Calculations on RbSe3Br (space group R3m) with PBEsol yield a heat of formation of -0.40 eV per atom.
With r2SCAN, we obtain for Au3Sr2BaO6 (space group C2/m, No. 12) a heat of formation of -1.50 eV per atom.
With PBEsol, we obtain for InAgS2 (space group R-3m, No. 166) a heat of formation of -0.39 eV per atom.
Calculations on AgLi3KNBr2 (space group R3m, No. 160) with r2SCAN+SOC (remark: doubtful: it includes the strain energy of another functional's geometry) yield a heat of formation of -0.93 eV per atom.
With LAK, we obtain for NaBSiS4 (space group I-4) (remark: doubtful: it includes the strain energy of another functional's geometry) a heat of formation of -0.85 eV per atom.
Calculations on Sn5SSe3Te (space group R3m, No. 160) with r2SCAN yield a heat of formation of -0.38 eV per atom.
Calculations on Mg2KRbAs2 (space group P4mm, No. 99) with PET-OMat-S (machine-learned potential) yield a heat of formation of -0.66 eV per atom.
With TPSS, we obtain for Ca3MgRh4N4 (space group I-42m) (remark: doubtful: it includes the strain energy of another functional's geometry) a heat of formation of -0.47 eV per atom.
Calculations on Cd4Zn4S7Se (space group P3m1) with PBEsol yield a heat of formation of -0.69 eV per atom.
Calculations on PdPtHf2 (space group Cmmm, No. 65) with optB88-vdW yield a heat of formation of -0.83 eV per atom.
With r2SCAN, we obtain for TaK2SBr5 (space group I4mm, No. 107) a heat of formation of -1.59 eV per atom.
Calculations on Au3RhV4 (space group I4/mmm, No. 139) with optPBE-vdW yield a heat of formation of -0.05 eV per atom.
Calculations on Mg2Zn5Te7 (space group R3m) with r2SCAN yield a heat of formation of -0.69 eV per atom.
Calculations on Ca2SrO3 (space group Immm, No. 71) with RPA@r2SCAN yield a heat of formation of -2.93 eV per atom.
With r2SCAN, we obtain for InZnAgAu (space group F-43m, No. 216) a heat of formation of -0.07 eV per atom.
Calculations on AgPt5 (space group P4/mmm, No. 123) with r2SCAN yield a heat of formation of 0.00 eV per atom.
Calculations on Ga3P2Sb (space group Cm, No. 8) with SevenNet-0 (machine-learned potential) yield a heat of formation of -0.29 eV per atom.
With RPA@r2SCAN, we obtain for NiFeHfSi2 (space group I-4m2, No. 119) a heat of formation of -0.56 eV per atom.
Calculations on TaRhCu2 (space group I-4m2) with LDA (remark: doubtful: it includes the strain energy of another functional's geometry) yield a heat of formation of -0.20 eV per atom.
Calculations on In2AuAgZr8 (space group C2/m, No. 12) with LDA (remark: doubtful: it includes the strain energy of another functional's geometry) yield a heat of formation of -0.25 eV per atom.
Calculations on AgYAs (space group P6_3/mmc, No. 194) with HSE06 yield a heat of formation of -0.78 eV per atom.
Calculations on ordered In0.8Ga0.2Sb (space group Imm2, No. 44) with HSE06 yield a heat of formation of -0.22 eV per atom.
With PET-MAD-S 1.6 (machine-learned potential), we obtain for Cd4SSeTe2 (space group P-42m, No. 111) a heat of formation of -0.66 eV per atom.
Calculations on Pt2SSe2Te (space group P3m1, No. 156) with rVV10 yield a heat of formation of -0.34 eV per atom.